First-principles data

B2GP-PLYP-D3(BJ)//ωB97X-D3(BJ) run on gas-phase dissociation RuCp(allyl) → Ru(allyl) + Cp (remark: not checked against measurements) finished: bond dissociation energy at 0 K = 4.66 eV